Computed values

According to r2SCAN+rVV10, cobalt at the sulfur position (site 1 of 3) in zirconium trisulfide (ZrS3) in P21/m (1 out of 24) has a substitution energy of 1.76 eV.
According to GFN1-xTB (tight binding), SnSi6C in P3m1 has a density of states within about 0.4 eV of the Fermi level of 0.362 states/eV per atom.
At the r2SCAN level, the (101) face of CaCu8As4 in I4/m (7.1 Å slab) shows a density of states within about 0.2 eV of the Fermi level of 0.415 states/eV per atom.
At the rVV10 level, an ultrathin sheet of Hf3Se4Te2 in C2/m (1 monolayer) shows an energy of formation of -0.99 eV per atom.
According to HSEsol, the (11-20) face of BaSrSeTe in R3m (11.6 Å slab) has an electron affinity of 2.21 eV.
According to r2SCAN+rVV10, an ultrathin sheet of tungsten difluoride dioxide (WO2F2) in Cc (1 monolayer) has an electron affinity of 6.64 eV.
According to HSE06, YCoGe2 in Cmcm has a density of states within about 0.2 eV of the Fermi level of 0.326 states/eV per atom.
According to PBEsol, a neutral nitrogen-site vacancy (site 2 of 2) in Sc2N in R-3m (N-rich limit, 24-atom supercell) has a defect formation energy of 4.63 eV.
At the HISS level, a neutral H interstitial in Ti3TaAl4 in C2/m (32-atom cell) shows a density of states within about 0.4 eV of the Fermi level of 0.422 states/eV per atom.
At the LDA level, B1 aluminum nitride shows a calculated widest gap near the Fermi level of 4.495 eV and a calculated gap between filled and empty levels of 4.495 eV. Experimentally, AlN (phase not stated) has a band gap of 6.09 eV (10 K, strain-free).
According to r2SCAN+D3(BJ)-ATM, bismuth at the hafnium position (site 1 of 2) in TiHf2TaSe8 in P2/m (1 out of 4) (remark: doubtful: it includes the strain energy of another functional's geometry) has a substitution energy of 4.80 eV.
At the HSE06 level, a (100) film of Fe2Co3Ni2 (about 8 Å thick (on the ordered crystal's own axes)) shows a net moment of 1.95 μB per atom.
At the HSEsol level, Sr4Cu2Al3 in C2/m shows a density of states within about 0.2 eV of the Fermi level of 0.514 states/eV per atom.
According to r2SCAN, Cl substituting for O (site 2 of 4) in Ba3ZrTa2O9 in P4/mmm (1 in 18) has a substitution energy of 4.85 eV.
At the LDA level, Mg2NiSO3 in Amm2 shows a volume of 10.7 Å³ per atom.
At the PBEsol+SOC level, NpPd2Ge2 in I4/mmm shows a net moment of 0.68 μB per atom.
According to MS-B86bl, InAu2Sb in P-6m2 (remark: doubtful: it includes the strain energy of another functional's geometry) has an energy of formation of -0.22 eV per atom.
At the r2SCAN level, the (001) surface of TiNb2Ge6 in C222 (13.5 Å film) shows a surface energy of 1.95 J/m².
According to HISS, a sheet of ZrSn3Se8 in P2/m (2 layers) has a calculated band gap of 1.15 eV.
According to r2SCAN, zinc at the boron position in BSi2P in I-42d (1 out of 10) has a substitution energy of 2.60 eV.
At the r2SCAN+SOC level, an ultrathin sheet of PdZrWSe6 in Cm (layer count 2) shows a density of states within about 0.2 eV of the Fermi level of 0.237 states/eV per atom.
At the HSE06 level, the (010) face of Mn2Rh3Si in Cmmm (12.6 Å slab) shows a density of states within about 0.2 eV of the Fermi level of 0.255 states/eV per atom, a spin polarisation near the Fermi level of 18.15 % and a largest spin moment on one atom of 4.408 μB.
According to MACE-MPA-0 (machine-learned potential), yttrium at the vanadium position in L12 VPt3 (1 out of 8) has a substitution energy of -1.73 eV.
At the r2SCAN level, Nb substituting for Sc in Mg6LaSc in P4/mmm (1 in 4) shows a lattice constant a of 5.147 Å, a lattice constant c of 7.302 Å, a mean distance from the doped site to its 8 nearest neighbours of 2.983 Å and a change in volume per atom of -1.500 %.
According to PBEsol, the (010) face of InCdBr3 in Pnma (8.1 Å slab) has a surface energy of 0.18 J/m².
At the N12 level, gallium at the germanium position in filled skutterudite SrPt4Ge12 (1 out of 24) shows a density of states within about 0.4 eV of the Fermi level of 0.468 states/eV per atom.
According to BEEF-vdW, La2ZnTiO6 in P21/c (remark: doubtful: it includes the strain energy of another functional's geometry) has an energy of formation of -3.05 eV per atom.
According to optB88-vdW, a neutral silver antisite on the nickel site in NiAgAl3 in P3m1 (45-atom host supercell, chemical potentials taken from the elemental phases) (remark: doubtful: it includes the strain energy of another functional's geometry) has a defect formation energy of 1.97 eV.
At the r2SCAN level, sodium at the magnesium position in Mg6TiO8 in Fm-3m (1 out of 24) shows a lattice constant a of 8.454 Å, a mean distance from the doped site to its 6 nearest neighbours of 2.229 Å and a change in volume per atom of 0.952 %.
According to r2SCAN, La6SbBi5 in C2/m has a shortest distance between two atoms of 3.298 Å.
According to HISS, the (0001) face of Mg4NiCu2 in R-3m (21.0 Å slab) (remark: doubtful: it includes the strain energy of another functional's geometry) has a surface energy of 0.81 J/m².
At the GW (G₀W₀@r2SCAN) level, a neutral sulfur self-interstitial in KIrS2 in R-3m (28-atom simulation cell) shows a calculated widest gap near the Fermi level of 2.208 eV and a calculated gap between filled and empty levels of 2.208 eV.